Simulation summary

crystal  system  theory  remark  change in the vacuum energy level from the adsorbate-free to the adsorbate-covered surface [eV]
dried amorphous SiO2, with strained, exposed Si and 1.4 free OH per nm²  reacted AlMe2(OiPr) (inserted into a surface Si-O bond), coverage 0.69 per nm²  r²SCAN on r²SCAN+rVV10 geometries  one small patch, and a learned potential made the glass; the surface is metastable, as it has a lower form; other products may be lower  -0.72